Simulation summary

| Compound | Symmetry | Case | Theory | Result |
|---|---|---|---|---|
| monoclinic Cr<sub>6</sub>InLu<sub>3</sub>O<sub>24</sub> | No. 5 | - | r2SCAN | cell volume per atom 13.3 Å³ per atom |
| tetragonal AuInSc<sub>2</sub> | No. 123 | - | r2SCAN | net magnetization 0.00 μB/atom |
| monoclinic BaCLa<sub>47</sub>Ni<sub>15</sub> | No. 8 | - | r2SCAN | calculated density 6.40 g/cm^3; decomposition energy (negative if stable) 24 meV atom⁻¹; crystal binding energy relative to isolated atoms 4.27 eV atom⁻¹; electronic density of states at the Fermi level N(E<sub>F</sub>) 0.98 per eV per atom |
| CaYAlTiO6 | Pc | (11-2) surface | r2SCAN | specific surface energy 1.48 J/m^2 |
| rhombohedral Ga<sub>3</sub>Ge<sub>3</sub>HNa<sub>4</sub>O<sub>13</sub> | No. 161 | gap: HSE06, wavelength: 589, thickness: 500 | r2SCAN with independent particles and HSE06's gap | spread of the absorption onset energy E<sub>onset</sub> between polarisations 0.63 eV; α at λ = 589 nm 0.00 per μm; photovoltaic efficiency limit for an absorber thickness of 500 nm 0.0 %; ε<sub>∞</sub> (IPA) 2.45; V<sub>d</sub> 45.3 |
| Na3LiMo6Se8 | P-1 | - | r2SCAN | net magnetization 0.00 μB/atom |
| orthorhombic AlInO<sub>4</sub>Zn | No. 63 | - | r2SCAN | K<sub>0</sub> 176 GPa |
| tetragonal GaO<sub>6</sub>RuSr<sub>2</sub> | No. 87 | - | HSE06 | calculated bandgap 2.28 eV |